Calculated properties

- reaction SiHCl$_2$I(g) → SiHClI(g) + Cl(g): CCSD(T)//ωB97X-D3(BJ) (remark: not checked against measurements) bond dissociation energy D_0 4.59 eV
- gas-phase dissociation isoprene → CH2CHC(CH2)2 + H, parent molecule: 2-methyl-1,3-butadiene: CCSD(T)//ωB97X-D3(BJ) (remark: not checked against measurements) bond dissociation energy D_0 3.86 eV
- gas-phase dissociation ZnEt2(PMe3) → ZnEt(PMe3) + C2H5: PBE0-D3(BJ)//ωB97X-D3(BJ) (remark: not checked against measurements) bond dissociation energy D_0 2.70 eV
- the gas-phase dissociation CrCl3 → CrCl2 + Cl: PBE0-D3(BJ)//ωB97X-D3(BJ) (remark: not checked against measurements) bond dissociation energy D_0 2.95 eV